Calculated properties

Br4CaSr (space group #166) by rev-vdW-DF2 => formation enthalpy -2.35 eV per atom